{"formula": "strontium lanthanum gallate", "sg": "I4mm", "case": "under uniaxial strain of +2% in the [110] direction", "xc": "LDA", "electron effective mass [m_0]": 0.67}
{"formula": "ordered Si0.5Ge0.5", "sg": "C2/c", "case": "under 1 GPa pressure", "xc": "MS2", "remark": "doubtful", "electron effective mass [m_0]": 0.26}
{"formula": "ordered Cd0.5Zn0.5Ga2O4", "sg": "F-43m", "case": "uniaxial ε_[110] = +2.4%, ε⊥ = 0", "xc": "GGA-PBEsol", "electron effective mass [m_0]": 0.20}
{"formula": "Sc2Te3", "case": "sheet, +2% uniaxial strain along a shortest lattice vector", "xc": "GGA-PBE", "remark": "doubtful", "electron effective mass [m_0]": 0.52}
{"formula": "ordered Cs0.5Rb0.5Cl0.5I0.5", "sg": "P4mm", "case": "ε_biax = -1.2% in the (001) plane", "xc": "GGA-PBEsol", "electron effective mass [m_0]": 0.38}
{"formula": "ScBa2TaO6", "sg": "P4/mmm", "xc": "r²SCAN", "electron effective mass [m_0]": 0.61}
{"formula": "MgZnTe2", "sg": "P3m1", "case": "+2.4% biaxial strain in the (0001) plane", "xc": "GLLB-SC", "electron effective mass [m_0]": 0.16}
{"formula": "ordered AlP0.25As0.75", "sg": "Cm", "xc": "LAK", "remark": "doubtful", "electron effective mass [m_0]": 0.39}
{"formula": "ordered CdSe0.8Te0.2", "sg": "Imm2", "xc": "GGA-PBEsol", "remark": "doubtful: the gap is so narrow that the bands may be inverted", "electron effective mass [m_0]": 0.04}
{"formula": "Na2Mg2CS", "sg": "P4mm", "case": "ε_biax = +1.5% in the (001) plane", "xc": "GGA-PBEsol", "electron effective mass [m_0]": 0.17}
{"formula": "8H-carborundum", "case": "under uniaxial strain of -0.8% in the [1-100] direction", "xc": "GGA-PBE", "electron effective mass [m_0]": 0.38, "lab value": "unstrained SiC (α, wurtzite, P63mc): electron mass = 0.6 m_e"}
{"formula": "MoSeTe", "sg": "P-6m2", "case": "ε_biax = +1.5% in the (0001) plane", "xc": "rev-vdW-DF2", "remark": "doubtful: the gap is so narrow that the bands may be inverted", "electron effective mass [m_0]": 0.70}